Within MS-PBEl, In4NAs2Bi (R3m) (on the lattice of In4NAs2Sb) is found to have an average DOS within approximately ±0.2 eV of the Fermi level of 0.144 states/eV per atom.

CeSnO4 (P4/mmm) (-1.5% biaxial strain in the (001) plane) was studied in HISS, where its atomic volume equals 12 Å³ per atom.

potassium sodium copper selenide (KNaCu2Se2) (P-3m1) (ε_biax = -3% in the (0001) plane, all other strains zero) was studied in r2SCAN+D4, where its computed band-gap energy equals 0.6 eV.

Si2AsN3 (P21) was studied in rev-vdW-DF2, where its orientationally averaged effective hole mass (harmonic average) equals 0.771 m₀.

Within DD-RSH-CAM+SOC, barium beryllium nitride (Ba2BeN2) (I4/mmm) (+1.5% axial strain along [100] at fixed cross-section) is found to have a computed direct band gap of 2.119 eV.

YLu2F3Br6 (C2/m) (+1% uniaxial strain parallel to [001]) was studied in r2SCAN+D3(BJ), where its computed direct band gap equals 4.315 eV.

Within PET-MAD-S 1.6 (machine-learned potential), molybdenum niobium nitride (MoNb4N5) (P-6m2) is found to have a C44 of 167.8 GPa, a Poisson's ratio (Voigt–Reuss–Hill average) of 0.220, a longitudinal sound velocity v_l (polycrystalline) of 7.671 km s⁻¹, a transverse elastic wave velocity in the polycrystal of 4.595 km s⁻¹ and a Θ_D (elastic) of 685.7 K.

Within RPA@r2SCAN, iridium platinum nickel silicide (IrPtNi2Si2) (P4mm) is found to have a formation energy of -0.5 eV/atom.